Simulation summary

Compound & Symmetry & Method & Result \\
\hline
monoclinic ZnPtSr2N & P21/m & r2SCAN & interband part of Im ε(ω) at a photon energy of 0.5 eV 13; interband part of Im ε(ω) at a photon energy of 0.75 eV 8.2; interband part of Im ε(ω) at a photon energy of 1 eV 5.4; interband part of Im ε(ω) at a photon energy of 1.25 eV 3.4; interband part of Im ε(ω) at a photon energy of 1.5 eV 2.6; interband part of Im ε(ω) at a photon energy of 2 eV 8.4 \\
tetragonal Sn2PtY & P4/nmm & r2SCAN & interband part of Im ε(ω) at a photon energy of 0.5 eV 21; interband part of Im ε(ω) at a photon energy of 0.75 eV 13; interband part of Im ε(ω) at a photon energy of 1 eV 20; interband part of Im ε(ω) at a photon energy of 1.25 eV 19; interband part of Im ε(ω) at a photon energy of 1.5 eV 17; interband part of Im ε(ω) at a photon energy of 2 eV 19 \\
orthorhombic Al3Cu2NiHf2Y & Amm2 & r2SCAN & interband part of Im ε(ω) at a photon energy of 0.5 eV 68; interband part of Im ε(ω) at a photon energy of 0.75 eV 44; interband part of Im ε(ω) at a photon energy of 1 eV 31; interband part of Im ε(ω) at a photon energy of 1.25 eV 23; interband part of Im ε(ω) at a photon energy of 1.5 eV 23; interband part of Im ε(ω) at a photon energy of 2 eV 20 \\
Ca3PtAl3Ge2 & P-62m & r2SCAN & interband part of Im ε(ω) at a photon energy of 3 eV 17; interband part of Im ε(ω) at a photon energy of 5 eV 7.5 \\
tetragonal Bi4Au3MgBa2 & P-4m2 & r²SCAN+rVV10 & interband part of Im ε(ω) at a photon energy of 3 eV 14; interband part of Im ε(ω) at a photon energy of 5 eV 6.5 \\
orthorhombic OsHoB4 & Pbam & r2SCAN & interband part of Im ε(ω) at a photon energy of 0.5 eV 34; interband part of Im ε(ω) at a photon energy of 0.75 eV 23; interband part of Im ε(ω) at a photon energy of 1 eV 18; interband part of Im ε(ω) at a photon energy of 1.25 eV 17; interband part of Im ε(ω) at a photon energy of 1.5 eV 14; interband part of Im ε(ω) at a photon energy of 2 eV 11 \\
Ni7Ir3Si4 & C2/m & r2SCAN & interband part of Im ε(ω) at a photon energy of 3 eV 12; interband part of Im ε(ω) at a photon energy of 5 eV 7.5 \\
SrLaAgIn & F-43m & r2SCAN & interband part of Im ε(ω) at a photon energy of 0.5 eV 13; interband part of Im ε(ω) at a photon energy of 0.75 eV 30; interband part of Im ε(ω) at a photon energy of 1 eV 28; interband part of Im ε(ω) at a photon energy of 1.25 eV 17; interband part of Im ε(ω) at a photon energy of 1.5 eV 18; interband part of Im ε(ω) at a photon energy of 2 eV 20 \\